Computed values

At the PBEsol level, Sn substituting for Ti (Sn_Ti) in a sheet of ordered Hf0.25Zr0.25Ti0.5S2 (1 in 6) shows a substitution energy of 3.20 eV.
According to HSE06, Ni substituting for Rh (Ni_Rh) in PtRhGe (F-43m, #216) (1 in 8) has a substitution energy of 0.69 eV.
According to r2SCAN+rVV10, Te substituting for Sn (Te_Sn) in rutile tin dioxide (1 in 8) has a substitution energy of 3.61 eV.
According to HSE06, Sb substituting for Nb (Sb_Nb) in a sheet of Nb2HfSe6 (1 in 6) (remark: doubtful: it includes the strain energy of another functional's geometry) has a substitution energy of 2.16 eV.
At the vdW-DF-cx level, Zr substituting for V in VRh3 (Pm-3m) (1 in 8) (remark: doubtful: it includes the strain energy of another functional's geometry) shows a substitution energy of -1.10 eV.
According to PBEsol, Cd substituting for Ru (Cd_Ru) in B2 ruthenium aluminide (Pm-3m, #221) (1 in 16) has a substitution energy of 0.93 eV.
At the r2SCAN level, Pt substituting for Zn (Pt_Zn) in chalcopyrite zinc silicon arsenide (1 in 10) shows a substitution energy of 1.20 eV.
According to r2SCAN+rVV10, Ag substituting for V in CaV2O5 (P21/m) (1 in 8) (remark: doubtful: it includes the strain energy of another functional's geometry) has a substitution energy of 6.70 eV.
At the LDA level, Pt substituting for Ir in Y2IrSi (C2) (1 in 7) (remark: doubtful: it includes the strain energy of another functional's geometry) shows a substitution energy of -0.70 eV.
At the PBEsol level, Cd substituting for Zn (Cd_Zn) in ZnAuLaAs2 (P3m1, #156) (1 in 9) shows a substitution energy of -0.01 eV.
According to PET-OMat-S (machine-learned potential), Sn substituting for Bi (Sn_Bi) in Bi2RuLiO6 (P21/c, #14) (1 in 8) (remark: not the ground state) has a substitution energy of -0.46 eV.
At the r2SCAN level, P substituting for Si (P_Si) (site 2 of 4) in Sn2Si2Ge3 (Cm, #8) (1 in 12) (remark: doubtful) shows a substitution energy of 0.16 eV.
At the PET-OMat-S (machine-learned potential) level, Fe substituting for Co (Fe_Co) (next to 2 Co, 4 Cr and 6 Hf) in CoCrHf (Amm2, #38) (1 in 12) shows a substitution energy of 0.11 eV.
According to PBEsol, Pd substituting for Si (Pd_Si) in yttrium disilicide (P6/mmm, #191) (1 in 16) has a substitution energy of -2.68 eV.
According to r2SCAN+rVV10, Sr substituting for Ti (Sr_Ti) in macedonite (lead titanate) (1 in 8) has a substitution energy of 6.17 eV.
At the PBEsol level, In substituting for Cd (In_Cd) (site 1 of 2) in CdBeMg2S4 (R3m, #160) (1 in 6) shows a substitution energy of 1.25 eV.
According to rVV10, Cd substituting for Si (Cd_Si) in CdI2-type silicon disulfide (1 in 9) has a substitution energy of 2.37 eV.
According to r2SCAN+rVV10, As substituting for C in Al4CO4 (Cmc21) (1 in 6) has a substitution energy of 3.28 eV.
According to r2SCAN, Se substituting for P in HfTiAsP (P63mc) (1 in 8) has a substitution energy of 0.66 eV.
According to N12, Al substituting for Sn (Al_Sn) in Sn3NiPd2La3 (P31m, #157) (1 in 9) (remark: doubtful: it includes the strain energy of another functional's geometry) has a substitution energy of 0.62 eV.
According to PBEsol, Li substituting for Ag (Li_Ag) in AgPtNb6 (Pm-3, #200) (1 in 4) has a substitution energy of 0.62 eV.
According to AM05, Au substituting for Mo (Au_Mo) in A15 SnMo3 (Pm-3n, #223) (1 in 24) (remark: doubtful: it includes the strain energy of another functional's geometry) has a substitution energy of 1.74 eV.
According to PBEsol, Mo substituting for Co (Mo_Co) in cubic Laves phase Co2Ti (1 in 16) has a substitution energy of 0.72 eV.
According to PBEsol, Br substituting for Se (Br_Se) in Cd6S5Se (P2/m, #10) (1 in 4) has a substitution energy of -0.77 eV.
According to PET-MAD-S 1.6 (machine-learned potential), Cd substituting for Ag (Cd_Ag) (site 2 of 2) in BiAg6Mg (P-6m2, #187) (1 in 18) has a substitution energy of -0.08 eV.
At the PET-OMat-S (machine-learned potential) level, Hf substituting for Ti (Hf_Ti) in VTiMnSe4 (P1, #1) (1 in 4) shows a substitution energy of -0.32 eV.
At the PBEsol level, Mg substituting for Na (Mg_Na) in CrLi2NaO4 (I-42m, #121) (1 in 4) shows a substitution energy of -0.66 eV.
According to AM05, Bi substituting for S (Bi_S) (site 3 of 3) in ordered Cd0.25Zn0.75S0.75Te0.25 (Cm, #8) (1 in 12) (remark: doubtful: it includes the strain energy of another functional's geometry) has a substitution energy of 2.42 eV.
According to HSE06, Ca substituting for Ir (Ca_Ir) in Ir3Mo (P63/mmc, #194) (1 in 18) has a substitution energy of 3.22 eV.
According to PET-OMat-S (machine-learned potential), Bi substituting for Sc (Bi_Sc) (site 1 of 3) in Sc5Y3S8 (R-3m, #166) (1 in 10) has a substitution energy of 3.79 eV.
At the PBEsol level, Si substituting for Ga (Si_Ga) in Al2GaIn3N6 (R3, #146) (1 in 4) shows a substitution energy of -0.38 eV.
According to SevenNet-l3i5 (machine-learned potential), Cu substituting for Mg (Cu_Mg) in chalcopyrite magnesium germanium phosphide (1 in 10) has a substitution energy of 1.14 eV.